Formula & Symmetry & Method & E_f [eV per atom] \\
\hline
trigonal Si3Ge2Sn & P3m1 & PET-OMAD-S (machine-learned potential) & 0.08 \\
orthorhombic ZrPtSi2 & Pmn21 & MACE-MPA-0 (machine-learned potential) & -0.69 \\